Calculated properties

| Formula | Symmetry | System | Method | Remark | Result |
|---|---|---|---|---|---|
| CoSi2 | Fm-3m | Hf on Si's site | DFT (r2SCAN) | not checked against measurements | ΔE$_f$ relative to the most stable Hf site (Co-rich limit set by E$_f$ = 0 for a native defect) 0.00 eV; ΔE$_f$ relative to the most stable Hf site (Si-rich limit set by E$_f$ = 0 for a native defect) 0.47 eV; relative formation energy of Hf (most stable site = 0) at chemical potentials midway between the two limits 0.24 eV |
| RuAl | Pm$\bar{3}$m | Hf$_\text{Ru}$ | DFT (r2SCAN) | not checked against measurements; may not be converged with the cell's size | ΔE$_f$ relative to the most stable Hf site (Ru-rich limit set by E$_f$ = 0 for a native defect) 2.47 eV; ΔE$_f$ relative to the most stable Hf site (Al-rich limit set by E$_f$ = 0 for a native defect) 0.57 eV; relative formation energy of Hf (most stable site = 0) at chemical potentials midway between the two limits 1.52 eV |
| MoSi2 | I4/mmm | Hf on Si's site | RPBE | not checked against measurements | ΔE$_f$ relative to the most stable Hf site (Mo-rich limit set by E$_f$ = 0 for a native defect) 0.00 eV; ΔE$_f$ relative to the most stable Hf site (Si-rich limit set by E$_f$ = 0 for a native defect) 5.21 eV; relative formation energy of Hf (most stable site = 0) at chemical potentials midway between the two limits 1.19 eV |
| NiAl | Pm$\bar{3}$m | Hf$_\text{Ni}$ | DFT (r2SCAN) | not checked against measurements | ΔE$_f$ relative to the most stable Hf site (Ni-rich limit set by E$_f$ = 0 for a native defect) 3.19 eV; ΔE$_f$ relative to the most stable Hf site (Al-rich limit set by E$_f$ = 0 for a native defect) 1.13 eV; relative formation energy of Hf (most stable site = 0) at chemical potentials midway between the two limits 2.16 eV |